Within r2SCAN+rVV10, CHF3 on Si(100)-(2×1) bearing an OH–H pair on every dimer in the same-side (non-alternating) arrangement along the row (0.85 intact molecules per nm²) is found to have a deformation energy of the surface of 0.05 eV, a deformation energy of the adsorbate of 0.01 eV, an interaction energy of the deformed adsorbate and surface of -0.39 eV, a nonlocal dispersion term of the adsorption energy of -0.17 eV, a zero-point energy change on adsorption of 0.02 eV and a highest harmonic wavenumber of the adsorbate of 3165 cm-1.